Task: estimate the r2SCAN ΔSCF result for the vacancy-Mo pair (V_{Se}–Mo_{W}) in 2H-WSe2 [P6_3/mmc] (2H polytype, at the measured lattice, charge 0, atom: W with 5 Se at 2.49 to 2.53 Å and 1 Mo at 3.09 Å, 2.5 Å from the defect) (remark: such values missed their lab check, which had only other elements).
Answer: change in tungsten 4f binding energy from its perfect-crystal value -0.01 eV, initial-state component of the tungsten 4f XPS chemical shift, referenced to the defect-free host 0.05 eV and final-state term of the W 4f CLS (referenced to the defect-free bulk) -0.06 eV

Q: What does r2SCAN ΔSCF give for a Mo-for-W substitution (Mo_{W}) in 2H-WS2 (2H polytype, at the measured lattice, charge 0, atom: W with 6 S at 2.40 Å, 3.2 Å from the defect) (remark: such values missed their lab check, which had only other elements)?
A: The change in tungsten 4f binding energy from its perfect-crystal value is 0.01 eV, the initial-state component of the tungsten 4f XPS chemical shift, referenced to the defect-free host is 0.01 eV and the final-state term of the W 4f CLS (referenced to the defect-free bulk) is 0.00 eV.